DFT results

Mg2ZnO3 (magnesium zinc oxide) (P-3m1), -2.4% uniaxial strain along [0001] by GW (G0W0@PBE) -> calculated minimum vertical band gap 4.989 eV
cubic germanium(II) telluride (Fm-3m) by rSCAN -> calculated minimum vertical band gap 0.190 eV
Ga6Se5S (Cm) by HSE06@PBE -> calculated minimum vertical band gap 1.826 eV
Ge4SSe3 (Pm), +0.5% biaxial strain in the (001) plane by HSE06@PBE -> calculated minimum vertical band gap 1.609 eV